First-principles data

LAK on r2SCAN geometries run on In-Ga-O in the amorphous phase (In:Ga at. ratio 1:1), In atom (bonded to 6 O; 3.65 Å from the defect) at an O vacancy with one H 2.1 Å away (charge -1; as H on metal; the missing O was bonded to 2 In and 1 Ga; the metals nearest to the vacant site are Ga at 1.6 Å, In at 2.0 Å, In at 2.2 Å, In at 3.7 Å and Ga at 3.7 Å) (remark: such values missed their lab check, which had only other elements; a learned potential made the glass; it may ionize in a larger cell; metals trap two of the electrons, and in HSE06 such forms are almost never as stable as charge +1) finished: quadrupole coupling C_Q of ¹¹⁵In = 193 MHz
DFT (r2SCAN) run on amorphous In-Ga oxide (In:Ga = 2:1), In atom (bonded to 6 O at 2.03 to 2.57 Å), defect-free, quenched sample 8 (remark: such values missed their lab check, which had only other elements; a learned potential made the glass) finished: quadrupole coupling C_Q of ¹¹⁵In = -388 MHz, field-gradient asymmetry η = 0.12
DFT (r2SCAN) run on In-Zn-O in the amorphous phase (In:Zn at. ratio 1:2), In atom (bonded to 6 O; 3.81 Å from the defect) at interstitial H (charge -1; as H on metal; nearest metals Zn at 1.6 Å, In at 1.8 Å, Zn at 2.4 Å, Zn at 2.9 Å and Zn at 3.1 Å) (remark: such values missed their lab check, which had only other elements; a learned potential made the glass; usually not the lowest form at this charge) finished: quadrupole coupling C_Q of ¹¹⁵In = 229 MHz, field-gradient asymmetry η = 0.67
HSE06 on r2SCAN geometries run on In-Zn-O in the amorphous phase (In:Zn at. ratio 5:1), In atom (bonded to 5 O; 4.00 Å from the defect) at an O vacancy (charge +2; the missing O was bonded to 3 In; nearest metals In at 1.9 Å, In at 2.0 Å, In at 2.2 Å, In at 3.7 Å and In at 3.9 Å) (remark: such values missed their lab check, which had only other elements; a learned potential made the glass) finished: quadrupole coupling C_Q of ¹¹⁵In = 237 MHz
HSE06 on r2SCAN geometries run on In-Zn-O in the amorphous phase (In:Zn at. ratio 1:3), In atom (bonded to 6 O; 3.00 Å from the defect) at interstitial H (charge +1; as a hydroxyl; nearest metals Zn at 2.3 Å, Zn at 2.5 Å, In at 2.8 Å, In at 2.8 Å and In at 3.0 Å) (remark: such values missed their lab check, which had only other elements; a learned potential made the glass; includes a lasting rearrangement of the glass) finished: quadrupole coupling C_Q of ¹¹⁵In = 285 MHz
DFT (r2SCAN) run on amorphous In-Ga-Zn-O (In:Ga:Zn = 2:3:1), In atom (bonded to 6 O; 3.83 Å from the defect) at interstitial H (charge -1; as H on metal; nearest metals Ga at 1.7 Å, Zn at 1.8 Å, Ga at 2.7 Å, Ga at 3.1 Å and In at 3.2 Å) (remark: such values missed their lab check, which had only other elements; a learned potential made the glass; usually not the lowest form at this charge) finished: quadrupole coupling C_Q of ¹¹⁵In = 225 MHz, field-gradient asymmetry η = 0.36
DFT (r2SCAN) run on InGaZnO4 quenched into the amorphous state at 3 K ps⁻¹, In atom (neighbours O at 2.04, 2.07, 2.10, 2.24, 2.30 and 2.62 Å; nearest metal Ga at 2.95 Å; 3.1 Å from the defect) at interstitial H (charge +1; as a hydroxyl; nearest metals Ga at 2.5 Å, In at 2.7 Å, Ga at 2.9 Å, In at 3.1 Å and Zn at 3.1 Å) (remark: such values missed their lab check, which had only other elements; a learned potential made the glass) finished: quadrupole coupling C_Q of ¹¹⁵In = 298 MHz, field-gradient asymmetry η = 0.71
DFT (r2SCAN) run on amorphous In-Ga oxide (In:Ga = 1:5), In atom (bonded to 4 O; 3.30 Å from the defect) at interstitial H (charge -1; as a hydroxyl; nearest metals Ga at 2.5 Å, Ga at 2.5 Å, Ga at 2.6 Å, Ga at 2.6 Å and Ga at 2.9 Å) (remark: such values missed their lab check, which had only other elements; a learned potential made the glass; metals trap two of the electrons, and in HSE06 such forms are almost never as stable as charge +1; includes a lasting rearrangement of the glass) finished: quadrupole coupling C_Q of ¹¹⁵In = -229 MHz, field-gradient asymmetry η = 0.53
DFT (r2SCAN) run on amorphous In-Ga-Zn-O (In:Ga:Zn = 2:1:3), In atom (bonded to 5 O; to 6 O without the defect; 2.36 Å from the defect) at an O vacancy (charge 0; the missing O was bonded to 2 In and 2 Zn; nearest metals In at 1.3 Å, Zn at 2.1 Å, In at 2.4 Å, Zn at 3.1 Å and Zn at 3.1 Å) (remark: such values missed their lab check, which had only other elements; a learned potential made the glass) finished: quadrupole coupling C_Q of ¹¹⁵In = 149 MHz, field-gradient asymmetry η = 0.64
HSE06 on r2SCAN geometries run on amorphous In-Ga-Zn-O (In:Ga:Zn = 1:4:1), In atom (bonded to 6 O; 3.61 Å from the defect) at interstitial H (charge -1; as H on metal; nearest metals Ga at 1.7 Å, Zn at 1.9 Å, Zn at 2.6 Å, Ga at 3.1 Å and Ga at 3.3 Å) (remark: such values missed their lab check, which had only other elements; a learned potential made the glass; usually not the lowest form at this charge) finished: quadrupole coupling C_Q of ¹¹⁵In = -238 MHz
DFT (r2SCAN) run on amorphous In-Ga-Zn oxide (In:Ga:Zn = 3:1:1), In atom (bonded to 6 O; 2.65 Å from the defect) at interstitial H (charge +1; as a hydroxyl; nearest metals Zn at 2.3 Å, In at 2.6 Å, In at 2.6 Å, In at 2.6 Å and In at 3.0 Å) (remark: such values missed their lab check, which had only other elements; a learned potential made the glass; the structure isn't a minimum in HSE06; includes a lasting rearrangement of the glass) finished: quadrupole coupling C_Q of ¹¹⁵In = -178 MHz, field-gradient asymmetry η = 0.48
HSE06 on r2SCAN geometries run on amorphous In-Ga-Zn oxide (In:Ga:Zn = 1:2:1), In atom (bonded to 5 O; 3.59 Å from the defect) at an O vacancy (charge 0; the missing O was bonded to 2 Ga and 1 Zn; nearest metals Ga at 1.6 Å, Ga at 1.9 Å, Zn at 2.6 Å, Ga at 3.0 Å and Ga at 3.1 Å) (remark: such values missed their lab check, which had only other elements; a learned potential made the glass) finished: quadrupole coupling C_Q of ¹¹⁵In = -71 MHz
HSE06 on r2SCAN geometries run on amorphous In-Ga-Zn-O (In:Ga:Zn = 2:1:2), In atom (bonded to 5 O and 1 H; to 5 O without the defect; 2.22 Å from the defect) at interstitial H (charge -1; as H on metal; nearest metals In at 1.8 Å, In at 2.2 Å, Ga at 2.7 Å, Zn at 2.8 Å and Ga at 2.9 Å) (remark: such values missed their lab check, which had only other elements; a learned potential made the glass; usually not the lowest form at this charge) finished: quadrupole coupling C_Q of ¹¹⁵In = -127 MHz
DFT (r2SCAN) run on amorphous In-Ga-Zn-O (In:Ga:Zn = 5:1:3), In atom (bonded to 6 O; to 5 O without the defect; 3.60 Å from the defect) at interstitial H (charge -1; as H on metal; nearest metals Zn at 1.7 Å, Zn at 1.9 Å, In at 2.3 Å, Ga at 2.4 Å and Zn at 3.1 Å) (remark: such values missed their lab check, which had only other elements; a learned potential made the glass; usually not the lowest form at this charge) finished: quadrupole coupling C_Q of ¹¹⁵In = 145 MHz, field-gradient asymmetry η = 0.84
HSE06 on r2SCAN geometries run on amorphous In-Ga-Zn-O (In:Ga:Zn = 3:2:1), In atom (bonded to 5 O at 2.08 to 2.31 Å), no defects, quench #7 (remark: such values missed their lab check, which had only other elements; a learned potential made the glass; the sign means little, as η is near 1) finished: quadrupole coupling C_Q of ¹¹⁵In = 267 MHz
HSE06 on r2SCAN geometries run on non-crystalline In2O3, In atom (bonded to 6 O; 3.75 Å from the defect) at an O vacancy holding two H (charge +2; as one H on metal and a hydroxyl; the missing O was bonded to 4 In; nearest metals In at 2.1 Å, In at 2.1 Å, In at 2.4 Å, In at 2.6 Å and In at 3.5 Å) (remark: such values missed their lab check, which had only other elements; a learned potential made the glass) finished: quadrupole coupling C_Q of ¹¹⁵In = -331 MHz
DFT (r2SCAN) run on amorphous In-Ga-Zn-O (In:Ga:Zn = 1:1:4), In atom (bonded to 6 O; 3.59 Å from the defect) at an O vacancy with one H 3.4 Å away (charge -1; as H on metal; the missing O was bonded to 1 Ga and 2 Zn; the metals nearest to the vacant site are Zn at 1.6 Å, Zn at 1.7 Å, Zn at 2.1 Å, Zn at 2.2 Å and Zn at 3.3 Å) (remark: such values missed their lab check, which had only other elements; a learned potential made the glass; it may ionize in a larger cell; metals trap two of the electrons, and in HSE06 such forms are almost never as stable as charge +1; includes a lasting rearrangement of the glass) finished: quadrupole coupling C_Q of ¹¹⁵In = 209 MHz, field-gradient asymmetry η = 0.56
HSE06 on r2SCAN geometries run on amorphous In-Zn oxide (In:Zn = 1:5), In atom (bonded to 4 O; to 5 O without the defect; 2.71 Å from the defect) at an O vacancy (charge +2; the missing O was bonded to 3 In and 1 Zn; nearest metals In at 2.3 Å, In at 2.4 Å, In at 2.7 Å, Zn at 2.8 Å and Zn at 3.2 Å) (remark: such values missed their lab check, which had only other elements; a learned potential made the glass) finished: quadrupole coupling C_Q of ¹¹⁵In = 225 MHz
HSE06 on r2SCAN geometries run on amorphous In-Ga-Zn-O (In:Ga:Zn = 4:1:1), In atom (bonded to 6 O; to 5 O without the defect; 2.97 Å from the defect) at interstitial H (charge +1; as a hydroxyl; nearest metals Ga at 2.7 Å, Ga at 2.7 Å, In at 2.8 Å, In at 2.8 Å and In at 3.0 Å) (remark: such values missed their lab check, which had only other elements; a learned potential made the glass) finished: quadrupole coupling C_Q of ¹¹⁵In = -223 MHz
DFT (r2SCAN) run on amorphous In-Ga-Zn-O (In:Ga:Zn = 5:1:6), In atom (bonded to 6 O at 2.09 to 2.26 Å), no defects, quench #7 (remark: such values missed their lab check, which had only other elements; a learned potential made the glass) finished: quadrupole coupling C_Q of ¹¹⁵In = 121 MHz, field-gradient asymmetry η = 0.43
DFT (r2SCAN) run on In-Zn-O in the amorphous phase (In:Zn at. ratio 1:1), In atom (bonded to 5 O at 2.10 to 2.22 Å) (the lower in coupling of 2 such), no defects, quench #7 (remark: such values missed their lab check, which had only other elements; a learned potential made the glass; the sign means little, as η is near 1) finished: quadrupole coupling C_Q of ¹¹⁵In = 183 MHz, field-gradient asymmetry η = 0.90
DFT (r2SCAN) run on In-Ga-O in the amorphous phase (In:Ga at. ratio 3:1), In atom (bonded to 6 O; 3.63 Å from the defect) at interstitial H (charge -1; as H on metal; nearest metals Ga at 1.7 Å, In at 2.3 Å, Ga at 2.9 Å, Ga at 3.2 Å and In at 3.3 Å) (remark: such values missed their lab check, which had only other elements; a learned potential made the glass; usually not the lowest form at this charge) finished: quadrupole coupling C_Q of ¹¹⁵In = 129 MHz, field-gradient asymmetry η = 0.16
DFT (r2SCAN) run on amorphous In-Ga-Zn oxide (In:Ga:Zn = 10:1:1), In atom (bonded to 5 O; 2.87 Å from the defect) at an O vacancy (charge 0; the missing O was bonded to 3 In and 1 Zn; nearest metals In at 2.1 Å, In at 2.1 Å, Zn at 2.6 Å, In at 2.9 Å and Zn at 3.7 Å) (remark: such values missed their lab check, which had only other elements; a learned potential made the glass) finished: quadrupole coupling C_Q of ¹¹⁵In = -362 MHz, field-gradient asymmetry η = 0.53
DFT (r2SCAN) run on In-Zn-O in the amorphous phase (In:Zn at. ratio 2:1), In atom (bonded to 6 O; 3.42 Å from the defect) at an O vacancy (charge +2; the missing O was bonded to 3 In and 1 Zn; nearest metals In at 2.3 Å, In at 2.5 Å, In at 2.6 Å, In at 2.8 Å and Zn at 2.9 Å) (remark: such values missed their lab check, which had only other elements; a learned potential made the glass; includes a lasting rearrangement of the glass) finished: quadrupole coupling C_Q of ¹¹⁵In = 215 MHz, field-gradient asymmetry η = 0.73